* PdPt2Cu [P4/mmm]: r²SCAN universal anisotropy index 1.1
* Rh-Pd-Pt compound RhPd$_2$Pt [P4/mmm]: r²SCAN universal anisotropy index 0.44
* CaYRu4 [F-43m]: r²SCAN universal anisotropy index 0.20
* SrPd2Zn5 [Immm]: r²SCAN universal anisotropy index 0.17
* Pd-Pt compound Pd$_3$Pt$_5$ [P4/mmm]: r²SCAN universal anisotropy index 0.81
* Cr-Ru-Rh compound Cr$_3$RuRh$_2$ [P4/mmm]: r²SCAN universal anisotropy index 2.2
* ordered Mg$_{0.25}$Zn$_{0.75}$Au [P4/mmm]: r²SCAN universal anisotropy index 9.1
* Mn-Ni-Ga-Al compound Mn$_2$Ni$_4$GaAl [P4/mmm]: r²SCAN universal anisotropy index 3.5